RPBE//r2SCAN+rVV10 run on bare Ru(0001), inhibitor layer of hexafluoroacetylacetone (enol) (bound by Hhfac → C5HO2F6* + ½ H2), 1.57 nm² cell (remark: r2SCAN+rVV10 missed its lab check on layers' densities and losses) finished: saturation coverage, until sites run out or further molecules gain over 2.0 eV less than the first = 2.5 molecules per nm²
r2SCAN+rVV10 run on clean Co(0001), inhibitor layer of ethanol (bound by EtOH → C2H5O* + ½ H2), 1.47 nm² supercell (remark: this method missed its lab check on layers' densities and losses) finished: saturation coverage, until sites run out or further molecules gain over 0.5 eV less than the first = 5.4 molecules per nm²
ωB97M-V//r2SCAN+rVV10 run on amorphous SiO2 with 4.1 OH per nm², inhibitor layer of 1,2-ethanedithiol (bound by ethanedithiol → C2H5S2* + H*, opening a bond of the surface), 1.45 nm² cell (remark: r2SCAN+rVV10 missed its lab check on layers' densities and losses; one patch of a glass that a learned potential made; sensitive to the site; the slab has a lower form; this layer may not form) finished: saturation coverage, until sites run out or further molecules gain over 1.3 eV less than the first = 3.4 molecules per nm²
ωB97M-V//r2SCAN+rVV10 run on a-Al2O3 (7.2 OH/nm²), inhibitor layer of dichlorodimethylsilane (bound by SiMe2Cl2 + H* → SiC2H6Cl* + HCl), 1.11 nm² supercell (remark: r2SCAN+rVV10 missed its lab check on layers' densities and losses; one patch of a glass that a learned potential made; the slab has a lower form) finished: saturation coverage, until sites run out or further molecules gain over 1.0 eV less than the first = 3.6 molecules per nm²
r2SCAN+rVV10 run on clean Mo(110), inhibitor layer of hexanethiol (bound by HexSH → C6H13* + S* + ½ H2), 1.54 nm² supercell (remark: this method missed its lab check on layers' densities and losses; the first product reacted further; this form may be reached only by further steps) finished: saturation coverage, until sites run out or further molecules gain over 1.6 eV less than the first = 2.6 molecules per nm²
rev-vdW-DF2//r2SCAN+rVV10 run on bare W(110), inhibitor layer of isopropanol (bound by iPrOH → C3H7O* + ½ H2), 1.48 nm² cell (remark: r2SCAN+rVV10 missed its lab check on layers' densities and losses) finished: saturation coverage, until sites run out or further molecules gain over 1.3 eV less than the first = 4.0 molecules per nm²
r2SCAN+rVV10 run on hydroxylated monoclinic ZrO2(-111) with 4.5 bridging OH nm⁻², inhibitor layer of aniline (bound by aniline + OH* → C6H6N* + H2O), 1.33 nm² supercell (remark: this method missed its lab check on layers' densities and losses) finished: saturation coverage, until sites run out or further molecules gain over 0.5 eV less than the first = 2.3 molecules per nm²
HSE06-D3(BJ)//r2SCAN+rVV10 run on a-TiO2 (4.1 OH/nm²), inhibitor layer of aniline (bound by aniline + OH* → C6H6N* + H2O), 1.46 nm² supercell (remark: r2SCAN+rVV10 missed its lab check on layers' densities and losses; one patch of a glass that a learned potential made; the full layer is unfavourable at 200 °C and 100 Pa) finished: saturation coverage, until sites run out or further molecules gain over 0.5 eV less than the first = 2.0 molecules per nm²